rearranged form of amorphous Si3N4 with F and NH, one impact of a neutral 5 eV O atom, incident along the normal, aimed at a point 0.1 Å from the highest Si atom, on a line that passes 0.69 Å from F 0.6 Å above the top and 0.10 Å from Si 0.8 Å below the top, slab at 0 K, at the moment of the greatest force on the projectile; PBEsol on r2SCAN geometries (remark: not checked against measurements; one trajectory, not a mean; a learned potential made the glass); potential energy relative to the slab at rest and the projectile at infinity: 0.99 eV